Simulation summary

Calculations on rhombohedral KYO2 (potassium yttrium oxide) (R-3m, no. 166) with PET-OMat-S (machine-learned potential) yield a volume of 16.4 Å³ per atom.
With r²SCAN, we obtain for HfSeTe (I212121) a volume of 37.5 Å³ per atom.